Computed values

Calculations on Bi4SiTe7 (P-3m1, No. 164) with DFT-r2SCAN (remark: the doped crystal may be unstable) yield an electron-phonon coupling λ with 0.05 electrons per atom in r2SCAN of 0.61, a logarithmic mean energy of the phonons that couple with 0.05 electrons per atom in r2SCAN of 6.7 meV, a superconducting temperature by anisotropic theory with 0.05 electrons per atom in r2SCAN of 1.8 K and a superconducting temperature with 0.05 electrons per atom in r2SCAN of 1.7 K.
With DFT-r2SCAN, we obtain for Mg2ZnAs2 (P3m1, No. 156) an electron-phonon coupling λ with 0.05 electrons per atom in r2SCAN of 0.318, a logarithmic mean energy of the phonons that couple with 0.05 electrons per atom in r2SCAN of 12.2 meV, a superconducting temperature by anisotropic theory with 0.05 electrons per atom in r2SCAN of 0.1 K and a superconducting temperature with 0.05 electrons per atom in r2SCAN of 0.0 K.
Calculations on dysprosium oxytelluride (Dy2O2Te) (I4/mmm, No. 139) with DFT-r2SCAN yield an electron-phonon coupling λ with 0.05 electrons per atom in r2SCAN of 0.081, a logarithmic mean energy of the phonons that couple with 0.05 electrons per atom in r2SCAN of 20.9 meV, a superconducting temperature by anisotropic theory with 0.05 electrons per atom in r2SCAN of 0.0 K and a superconducting temperature with 0.05 electrons per atom in r2SCAN of 0.0 K.
Calculations on PbSb2Te4 (R-3m, No. 166) with DFT-r2SCAN (remark: the doped crystal may be unstable) yield an electron-phonon coupling λ with 0.05 electrons per atom in r2SCAN of 0.77, a logarithmic mean energy of the phonons that couple with 0.05 electrons per atom in r2SCAN of 6.1 meV, a superconducting temperature by anisotropic theory with 0.05 electrons per atom in r2SCAN of 3.2 K and a superconducting temperature with 0.05 electrons per atom in r2SCAN of 3.2 K.
Calculations on orthorhombic tin monosulfide (Pnma, No. 62) with DFT-r2SCAN yield an electron-phonon coupling λ with 0.05 electrons per atom in r2SCAN of 0.57, a logarithmic mean energy of the phonons that couple with 0.05 electrons per atom in r2SCAN of 11.3 meV, a superconducting temperature by anisotropic theory with 0.05 electrons per atom in r2SCAN of 2.5 K and a superconducting temperature with 0.05 electrons per atom in r2SCAN of 2.3 K.